DFT results

HISS + transition-state theory with a kT/h prefactor predicts that an O vacancy near the interface of amorphous Al2O3 on amorphous SiO2 (2.6 Å into the amorphous Al2O3 from interface 1, total charge +1, reaction: H in the O vacancy → the vacancy + H on a nearby anion) (remark: one path at one site in one model; the products have a lower arrangement; not checked against measurements) has a log10 of the zero-point-corrected reverse rate per second (at 125 °C) of 6.6 and a log10 of the zero-point-corrected reverse rate per second (at 400 °C) of 9.4.
HISS + transition-state theory with a kT/h prefactor predicts that oxygen vacancy (V_O) close to the interface between amorphous Al2O3 and amorphous InGaZnO4 (0.4 Å into the amorphous Al2O3 from interface 2, total charge +1, reaction: H in the O vacancy → the vacancy + H on a nearby anion) (remark: one path at one site in one model; the products have a lower arrangement; not checked against measurements) has a log10 of the zero-point-corrected reverse rate per second (at 125 °C) of 7.6 and a log10 of the zero-point-corrected reverse rate per second (at 400 °C) of 10.0.
r²SCAN+rVV10 + transition-state theory with a kT/h prefactor gives Si dangling bond with two Si and one O back bonds near the Si(001)/Al2O3 interface (0.6 Å into the Si from interface 1, the upper (001) face of Si against Al2O3, total charge 0, reaction: Si• + NH3 → Si-NH2 + H) (remark: one path at one site in one model; the bonds that change differ from those named; the released atom ends up bonded, not free; not checked against measurements) a log10 of the zero-point-corrected reverse rate per second (at 125 °C) of 10.5 and a log10 of the zero-point-corrected reverse rate per second (at 400 °C) of 11.7.
r²SCAN + transition-state theory with a kT/h prefactor predicts that an O vacancy near the interface of amorphous HfO2 on amorphous Al2O3 (0.9 Å into the amorphous Al2O3 from interface 1, total charge 0, reaction: the O vacancy + H2 → 2 H on its cations) (remark: one path at one site in one model; the products have a lower arrangement; not checked against measurements) has a log10 of the zero-point-corrected reverse rate per second (at 125 °C) of -1.9 and a log10 of the zero-point-corrected reverse rate per second (at 400 °C) of 4.4.
HSE06 + transition-state theory with a kT/h prefactor predicts that a Si dangling bond (backed by two Si and one Ge, a model of the Pb1 centre) near the interface of SiO2 on Si0.75Ge0.25(001) strained to Si (1.0 Å into the Si0.75Ge0.25 from interface 1, total charge 0, reaction: Si-H + HF → Si-F + H2) (remark: one path at one site in one model; the products have a lower arrangement; not checked against measurements) has a log10 of the zero-point-corrected reverse rate per second (at 125 °C) of -5.9 and a log10 of the zero-point-corrected reverse rate per second (at 400 °C) of 2.0.
HSE06 + transition-state theory with a kT/h prefactor gives near-interface regular Zn–O bond, a-HfO2 on a-InGa3Zn2O8 (0.2 Å into the amorphous InGa3Zn2O8 from interface 2, total charge 0, reaction: Zn-O + H2 → Zn-H + H-O) (remark: one path at one site in one model; not checked against measurements) a log10 of the zero-point-corrected reverse rate per second (at 125 °C) of 4.0 and a log10 of the zero-point-corrected reverse rate per second (at 400 °C) of 7.9.
HISS + transition-state theory with a kT/h prefactor predicts that a Si dangling bond backed by two C and one N near the nitrided SiO2/4H-SiC(11-20) interface (0.6 Å into the 4H-SiC from interface 1, total charge 0, reaction: Si• + HCl → Si-Cl + H) (remark: one path at one site in one model; the products have a lower arrangement; not checked against measurements) has a log10 of the zero-point-corrected reverse rate per second (at 125 °C) of 6.7 and a log10 of the zero-point-corrected reverse rate per second (at 400 °C) of 9.5.
HISS + transition-state theory with a kT/h prefactor predicts that a •N=Si2 center near the interface of Si4O5N2 on Si(001) (4.6 Å into the amorphous Si4O5N2 from interface 2, total charge 0, reaction: N-H + H′2 → N-H′ + HH′) (remark: one path at one site in one model; not checked against measurements) has a log10 of the zero-point-corrected reverse rate per second (at 125 °C) of -29.0 and a log10 of the zero-point-corrected reverse rate per second (at 400 °C) of -11.6.